DFT results

HSE06 run on m-HfO2, Hf-site Ag (Ag_Hf), charge 0, spin 1/2, about C1 symmetry, nucleus: Hf with 7 O at 2.04 to 2.25 Å, 3.48 Å from the atom with the most spin (remark: the isotropic part lacks core polarization) finished: ¹⁷⁷Hf isotropic hyperfine parameter a_iso = -5.49 MHz, axial part (A∥ − A_iso)/2 of the ¹⁷⁷Hf hyperfine tensor = 0.34 MHz